a free-standing (001) film of 6 cation layers cut from monoclinic (P21/c) Hf0.5Zr0.5O2, Hf and Zr in alternate planes, 2×1 cell, bare, doped with 1 Ti for Hf per 53 Å² cell, dopants in the outermost cation layer at the face with the lower vacuum level before doping
functional: one-shot HSE06 on r2SCAN+rVV10 orbitals and geometries
remark: not checked against measurements; includes a lasting rearrangement of the host
E_sol (from rutile TiO2, releasing m-HfO2): -0.674 eV per Ti